RPBE//rev-vdW-DF2 predicts that the reaction Ti(CH3CH(CH3)O)2(NH2)* → Ti(CH3CH(CH3)O)(NH2)* + CH3CH(CH3)O* on N/Ti-terminated TiN(100) (remark: this method puts whole depositions too far uphill) has a reaction energy relative to isolated adsorbed species, without coadsorbate interactions of 0.70 eV.